First-principles data

We ran DFT (PBEsol) on rhombohedral Ti$_{2}$GeN [R-3m, rhombohedral] and found that its ΔE$_{f}$ is -1.28 eV per atom.
When monoclinic Cd$_{2}$Ge$_{3}$ [C2/m, monoclinic] is calculated with TM (remark: doubtful: it includes the strain energy of another functional's geometry), the ΔE$_{f}$ is 0.21 eV per atom.
When In4Sn4SbP3 [P-43m] is calculated with AM05, the ΔE$_{f}$ is 0.31 eV per atom.
When orthorhombic TaMo$_{3}$Ni$_{2}$Co$_{2}$ [Fmm2, orthorhombic] is calculated with DFT (r2SCAN), the ΔE$_{f}$ is 0.04 eV per atom.
When monoclinic PbTiGeO$_{5}$ [C2/c, monoclinic] is calculated with hybrid DFT (HSE06), the ΔE$_{f}$ is -2.19 eV per atom.
When tetragonal Ta$_{5}$VSi$_{4}$ [P4/m, tetragonal] is calculated with DFT (r2SCAN), the ΔE$_{f}$ is -0.58 eV per atom.
When monoclinic K$_{3}$Nb$_{2}$S$_{11}$ [C2/c, monoclinic] is calculated with hybrid DFT (HSE06) (remark: doubtful: it includes the strain energy of another functional's geometry), the ΔE$_{f}$ is -0.94 eV per atom.
When beta-gallium(III) oxide [C2/m, monoclinic] is calculated with SevenNet-0 (machine-learned potential), the ΔE$_{f}$ is -1.89 eV per atom. In the lab, Ga2O3 (C2/m) shows a formation enthalpy of -260.3 kcal/mol (β, 298 K).
When Zn7S2Se2Te3 [R3m] is calculated with PBEsol+D3(BJ) (remark: doubtful: it includes the strain energy of another functional's geometry), the ΔE$_{f}$ is -0.40 eV per atom.
When trigonal LiTlTiF6 [No. 149] is calculated with hybrid DFT (HSE06), the ΔE$_{f}$ is -3.16 eV per atom.
We ran DFT (r2SCAN) on orthorhombic Ca$_{2}$NiZn$_{2}$ [Immm, orthorhombic] (remark: doubtful: it includes the strain energy of another functional's geometry) and found that its ΔE$_{f}$ is -0.21 eV per atom.
When monoclinic ordered Ta$_{0.5}$Nb$_{0.5}$S$_{2}$ [Cm, monoclinic] is calculated with rev-vdW-DF2, the ΔE$_{f}$ is -1.21 eV per atom.
We ran DFT (LDA) on tetragonal ReFeAl [I4mm, tetragonal] (remark: doubtful: it includes the strain energy of another functional's geometry) and found that its ΔE$_{f}$ is -0.29 eV per atom.
We ran vdW-DF-C09 on orthorhombic Hf$_{2}$Mn$_{2}$Zn [Immm, orthorhombic] (remark: doubtful: it includes the strain energy of another functional's geometry) and found that its ΔE$_{f}$ is -0.11 eV per atom.
When trigonal Ca$_{3}$SnNb$_{2}$O$_{9}$ [P-3m1, trigonal] is calculated with AM05 (remark: doubtful: it includes the strain energy of another functional's geometry), the ΔE$_{f}$ is -2.51 eV per atom.
We ran PET-OMat-S (machine-learned potential) on cubic ZrCo$_{2}$In [Fm-3m, cubic] and found that its ΔE$_{f}$ is -0.28 eV per atom.
We ran RPA@r2SCAN on tetragonal AgCu$_{2}$PS$_{4}$ [I-42m, tetragonal] and found that its ΔE$_{f}$ is -0.41 eV per atom.
When Ti2GaC [R3m] is calculated with N12 (remark: doubtful: it includes the strain energy of another functional's geometry), the ΔE$_{f}$ is -0.78 eV per atom.
When tetragonal dimolybdenum phosphide (Mo$_{2}$P) [I4/mcm, tetragonal] is calculated with RPA@r2SCAN, the ΔE$_{f}$ is -0.31 eV per atom.
We ran DFT (PBEsol) on PdNiGe2 [P4mm] and found that its ΔE$_{f}$ is -0.33 eV per atom.
When TiWMn4 [P-3m1] is calculated with SevenNet-0 (machine-learned potential), the ΔE$_{f}$ is -0.28 eV per atom.
We ran AM05 on rhombohedral Sc$_{3}$Hf$_{2}$N$_{4}$ [R-3m, rhombohedral] (remark: doubtful: it includes the strain energy of another functional's geometry) and found that its ΔE$_{f}$ is -1.99 eV per atom.
We ran TPSS on cubic Ca$_{8}$Cu [Fm-3m, cubic] (remark: doubtful: it includes the strain energy of another functional's geometry) and found that its ΔE$_{f}$ is 0.02 eV per atom.
When orthorhombic Sc$_{2}$AlSi$_{2}$ [Immm, orthorhombic] is calculated with DFT (PBEsol), the ΔE$_{f}$ is -0.76 eV per atom.